- non-crystalline Ga-Zn oxide of metal composition Ga:Zn = 1:5, Zn atom (bonded to 4 O; 3.60 Å from the defect) at an O vacancy holding one H (charge -1; as H on metal; the missing O was bonded to 4 Zn; nearest metals Zn at 1.6 Å, Zn at 1.7 Å, Zn at 1.7 Å, Zn at 2.2 Å and Zn at 3.5 Å): LAK on r2SCAN geometries (remark: such values missed their lab check; a learned potential made the glass; metals trap two of the electrons, and in HSE06 such forms are almost never as stable as charge +1) C_Q (e²qQ/h) of ⁶⁷Zn -14.1 MHz
- amorphous In-Zn oxide (In:Zn = 2:1), Zn atom (bonded to 4 O; 3.89 Å from the defect) at an O vacancy holding one H (charge -1; as H on metal; the missing O was bonded to 3 In; nearest metals In at 1.9 Å, In at 2.0 Å, In at 2.7 Å, Zn at 3.0 Å and Zn at 3.1 Å): r²SCAN (remark: such values missed their lab check; a learned potential made the glass; it may ionize in a larger cell; metals trap two of the electrons, and in HSE06 such forms are almost never as stable as charge +1) C_Q (e²qQ/h) of ⁶⁷Zn -29.8 MHz, asymmetry parameter of the nuclear quadrupole interaction 0.29
- amorphous 1:4:1 indium-gallium-zinc oxide, Zn atom (bonded to 4 O; 3.71 Å from the defect) at an O vacancy (charge 0; the missing O was bonded to 1 In, 1 Ga and 1 Zn; nearest metals In at 2.3 Å, Zn at 2.3 Å, Ga at 2.6 Å, Ga at 2.6 Å and Zn at 3.2 Å): HSE06 on r2SCAN geometries (remark: such values missed their lab check; a learned potential made the glass; it may ionize in a larger cell; includes a lasting rearrangement of the glass; the sign means little, as η is near 1) C_Q (e²qQ/h) of ⁶⁷Zn 23.4 MHz
- amorphous In-Zn oxide (In:Zn = 1:2), Zn atom (bonded to 5 O; 3.23 Å from the defect) at an O vacancy (charge 0; the missing O was bonded to 2 In and 1 Zn; nearest metals In at 1.6 Å, Zn at 1.6 Å, In at 2.1 Å, Zn at 2.9 Å and Zn at 3.2 Å): HSE06 on r2SCAN geometries (remark: such values missed their lab check; a learned potential made the glass; the sign means little, as η is near 1) C_Q (e²qQ/h) of ⁶⁷Zn 15.4 MHz
- non-crystalline Ga-Zn oxide of metal composition Ga:Zn = 1:2, Zn atom (bonded to 4 O; to 5 O without the defect; 2.31 Å from the defect) at an O vacancy holding one H (charge -1; as H on metal; the missing O was bonded to 1 Ga and 3 Zn; nearest metals Zn at 1.8 Å, Zn at 1.9 Å, Ga at 2.3 Å, Zn at 2.4 Å and Zn at 3.3 Å): LAK on r2SCAN geometries (remark: such values missed their lab check; a learned potential made the glass; metals trap two of the electrons, and in HSE06 such forms are almost never as stable as charge +1; includes a lasting rearrangement of the glass) C_Q (e²qQ/h) of ⁶⁷Zn -25.1 MHz
- non-crystalline In-Zn oxide of metal composition In:Zn = 1:3, Zn atom (bonded to 4 O; 3.23 Å from the defect) at interstitial H (charge -1; as a hydroxyl; nearest metals Zn at 2.4 Å, Zn at 2.9 Å, In at 2.9 Å, Zn at 2.9 Å and In at 3.0 Å): LAK on r2SCAN geometries (remark: such values missed their lab check; a learned potential made the glass; it may ionize in a larger cell; metals trap two of the electrons, and in HSE06 such forms are almost never as stable as charge +1; includes a lasting rearrangement of the glass) C_Q (e²qQ/h) of ⁶⁷Zn 26.4 MHz
- amorphous In-Ga-Zn oxide (In:Ga:Zn = 2:1:3), Zn atom (bonded to 5 O; 2.41 Å from the defect) at interstitial H (charge -1; as a hydroxyl; nearest metals Zn at 2.3 Å, Zn at 2.4 Å, Ga at 2.7 Å, Zn at 2.9 Å and Ga at 3.0 Å): r²SCAN (remark: such values missed their lab check; a learned potential made the glass; it may ionize in a larger cell; metals trap two of the electrons, and in HSE06 such forms are almost never as stable as charge +1) C_Q (e²qQ/h) of ⁶⁷Zn 24.2 MHz, asymmetry parameter of the nuclear quadrupole interaction 0.82
- amorphous InGaZnO4 quenched at 270 K/ps, Zn atom (bonded to 4 O; 2.65 Å from the defect) at interstitial H (charge -1; as a hydroxyl; nearest metals In at 2.4 Å, In at 2.6 Å, Zn at 2.6 Å, Zn at 2.8 Å and Ga at 2.9 Å): LAK on r2SCAN geometries (remark: such values missed their lab check; a learned potential made the glass; it may ionize in a larger cell; metals trap two of the electrons, and in HSE06 such forms are almost never as stable as charge +1; includes a lasting rearrangement of the glass; the sign means little, as η is near 1) C_Q (e²qQ/h) of ⁶⁷Zn -25.4 MHz